With r²SCAN, we obtain for W (tungsten) [Im$\bar{3}$m, #229] (in shear on (110) along [1-10], other stresses relaxed) a lowest phonon frequency (over a small supercell's wavevectors without the translations, negative if imaginary, at 14% shear strain) of 2.75 THz.
Calculations on InP [F-43m] (under a constant hydrostatic pressure of 8 GPa, in shear on (111) along [11-2], other stresses relaxed, stress and strain counted from the hydrostatic state) with r²SCAN yield a lowest phonon frequency (over a small supercell's wavevectors without the translations, negative if imaginary, at 24.5% shear strain) of 1.28 THz.